{"compound": "α-Al2O3", "system": "substitutional fluorine impurity at the oxygen site, charge 0, spin 1/2, about C2 symmetry, nucleus: Al with 6 O at 1.86 to 1.99 Å, 3.51 Å from the atom with the most spin, mean of 2 alike", "method": "HSE06", "remark": "this charge is never the stable one", "quadrupole coupling eQVzz/h of ²⁷Al [MHz]": 2.07, "field-gradient asymmetry η": 0.33, "net spin on the atom (in its Voronoi cell) [electrons]": 0.004, "net s spin on the atom (in its PAW sphere) [electrons]": 0.002, "net p spin on the atom (in its PAW sphere) [electrons]": 0.001}
{"compound": "AlN (aluminum nitride)", "system": "substitutional carbon impurity at the nitrogen site, charge +2, spin 1/2, about Cs symmetry, nucleus: Al with 4 N at 1.88 to 1.91 Å, 4.96 Å from the atom with the most spin, mean of 2 alike", "method": "HSE06", "remark": "this charge is never the stable one; the ground state is unsure", "quadrupole coupling eQVzz/h of ²⁷Al [MHz]": -2.29, "field-gradient asymmetry η": 0.89, "net spin on the atom (in its Voronoi cell) [electrons]": 0.004, "net s spin on the atom (in its PAW sphere) [electrons]": 0.001, "net p spin on the atom (in its PAW sphere) [electrons]": 0.002, "net d spin on the atom (in its PAW sphere) [electrons]": 0.001}